r2SCAN+rVV10 predicts that benzene adsorbed on hydroxylated monoclinic HfO2(-111), with 2.3 terminal OH and 2.3 bridging OH per nm² (coverage 0.76 per nm², intact) (remark: not checked against measurements) has an adsorption energy (negative if bound) of -0.72 eV.